Calculated properties

the reaction MoF5* → MoF4* + F* on Si-terminated Mo3Si(110) precovered with 17.7 Si per nm², 1.35 nm² cell; rev-vdW-DF2 (remark: this method missed its lab check on clean surfaces' barriers; the surface itself rearranges; the barrier may be too high, as the path starts above the reactants' lowest state; the search may have missed a lower arrangement of the layer; the barrier may be too low, as DFT didn't follow the whole path); activation barrier from the adsorbed reactant 0.38 eV; reverse activation barrier from the separately adsorbed products 0.92 eV